Calculated properties

compound & symmetry & method & K0 [GPa] \\
\hline
AgPtY & Cmcm & PET-OMat-S (machine-learned potential) & 99 \\
PdTa2 & I4/mcm & EAM (force field) & 224 \\
CoNbSi & P-62m & DFT (PBEsol) & 232 \\
La5YAu4Hg2 & I4mm & PET-OMat-S (machine-learned potential) & 61 \\
Ag2ZnSiSe3S & P1 & DFT (PBEsol) & 48 \\
AlNiTi4 & I422 & DFT (PBEsol) & 130 \\
GaZrSc & I4mm & DFT (r2SCAN) & 91 \\
BeLiKTe2 & P3m1 & vdW-DF3-opt2 & 29 \\
CuGe2Te3 & Imm2 & DFT (PBEsol) & 42 \\
Tl3La3S3TeSe2 & Cm & DFT (PBEsol) & 38 \\
CuNi2Hf & P4/mmm & DFT (PBEsol) & 178 \\
ScZrCu2Ga2 & P-6m2 & DFT (PBEsol) & 114 \\
NbTi2ZrGe2 & P4mm & PET-OMat-S (machine-learned potential) & 136 \\
V2Tl & I4/mmm & MACE-MPA-0 (machine-learned potential) & 123 \\
Na2ThAs2 & P-3m1 & PBEsol+D4+SOC & 48 \\
Sc3Na2RbSe6 & Cm & PET-OMat-S (machine-learned potential) & 40 \\
Ti3W5 & Pm & EAM (force field) & 206 \\
Ta2NbW5 & P-4m2 & DFT (PBEsol) & 277 \\
Pb3V2NbMg6 & C2/m & DFT (PBEsol) & 64 \\
GaPd2Mg6 & P-3m1 & PET-MAD-S 1.6 (machine-learned potential) & 59 \\
MgV2O2F8 & C2/m & HSE06+D3(BJ) & 24 \\
Al3Rh2Ru & P4/mmm & DFT (PBEsol) & 215 \\
AlScCu2S4 & I-42m & DFT (PBEsol) & 85 \\
Y2Sb & P4/nmm & SevenNet-l3i5 (machine-learned potential) & 66 \\
BaCdAl & I4/mmm & PET-OMAD-S (machine-learned potential) & 27 \\
TiTaW2 & Pmmm & hybrid DFT (HSE06) & 236 \\
Ni2IrRuSi8 & P4/mmm & DFT (PBEsol) & 174 \\
Cd5S3Te2 & Imm2 & PET-OMat-S (machine-learned potential) & 44 \\
Y2PTe & R-3m & PET-MAD-S 1.6 (machine-learned potential) & 60 \\
Al3CuAg2W2 & P4mm & DFT (PBEsol) & 164 \\
La4Ba3O9 & R-3 & MACE-MPA-0 (machine-learned potential) & 87 \\
Tl2SBr2Cl4 & I4/mmm & DFT (LDA) & 29 \\